Computed values

* SiF4 adsorbed on W(110): rev-vdW-DF2 longest F-Si bond length within the adsorbate 1.58 Å
* SiF₄ adsorbed on Si-precovered Ir(211) with 16.4 Si atoms per nm², supercell area of 1.09 nm²: rev-vdW-DF2 (remark: the surface itself rearranges; the layer rearranges into a lower form than its reference; the layer is metastable) longest F-Si bond length within the adsorbate 1.58 Å